DFT results

Ni4GeSi3 (Pm), -3% biaxial strain in the (001) plane by PBEsol -> average DOS within approximately ±0.2 eV of the Fermi level 0.308 states/eV per atom, mean in-plane normal stress in the tension-positive convention -9.169 GPa
antiperovskite Fe3GaN (Pm-3m), no spin by PBE (remark: doubtful) -> total energy with respect to the ferromagnetically initialised solution 58.54 meV per Fe atom
hexagonal Ta2W3CN4 (P-6m2), biaxially strained by +1% in the (11-20) plane by PET-OMat-S (machine-learned potential) -> mean atomic volume 10.9 Å³/atom
MoWS2Te2, sheet by LDA -> calculated band gap 1.20 eV
orthorhombic ordered Sn0.5Si0.5O2 (C2221) by PW91 -> electron band mass 0.67 mₑ
matlockite (PbFCl) (P4/nmm) by PBEsol -> electron band mass 0.42 mₑ
Pb3ZrTi2O9 (P4mm), +0.8% uniaxial strain along [001] by PBE -> electron band mass 1.00 mₑ
HfTi3O8 (C2/m) by PBEsol -> mean atomic volume 10.9 Å³/atom